DFT (PBEsol) gives F at the asymmetric 52.2° grain boundary (3 -4 0)/(2 -11 10) (Σ75) in CsCl-type NiAl (lowest arrangement found, 3.25 solute atoms per nm²) (remark: not checked against measurements; the solute changed the boundary's structure; counted from an added atom in the bulk, though it's lower there on a host's site; a lower structure may exist) a segregation energy from an interstitial site in bulk NiAl (negative if bound) (mean per solute atom) of -3.32 eV.